DFT results

NpAlGa (space group #194) / PET-OMat-S (machine-learned potential) / volume 18.9 Å³/atom
PtGeS (space group #29) / GGA-PBEsol / volume 16.8 Å³/atom
Sn8GePb7 (space group #81) / GGA-PBEsol / volume 36.8 Å³/atom
ZnSiCl6 (space group #148) / PET-MAD-S 1.6 (machine-learned potential) / volume 20.4 Å³/atom